LaCuIn<sub>2</sub>(110) surface in Cmcm, thickness t = 8.3 Å | HISS | computed band-gap energy 0.00 eV
CoAl<sub>3</sub>(100) surface in P4<sub>2</sub>/mnm, thickness t = 15.5 Å | GGA-PBEsol | computed band-gap energy 0.00 eV
Pt2Au in I4/mmm | vdW-DF-cx | computed band-gap energy 0.00 eV
CaPd<sub>3</sub>Au<sub>2</sub>(0001) surface in R-3m, thickness t = 7.0 Å | AM05 | computed band-gap energy 0.00 eV
Ba<sub>2</sub>NiF<sub>6</sub> in P-3m1 | HSE06 hybrid DFT | computed band-gap energy 6.46 eV
Pt<sub>2</sub>Pd(110) surface in I4/mmm, thickness t = 9.8 Å | HSE06 hybrid DFT | computed band-gap energy 0.00 eV
dicobalt nitride (Co<sub>2</sub>N) in P-31m | r2SCAN meta-GGA | computed band-gap energy 0.00 eV
Sn<sub>3</sub>Ge<sub>4</sub>C in P3m1 | r2SCAN meta-GGA | computed band-gap energy 0.00 eV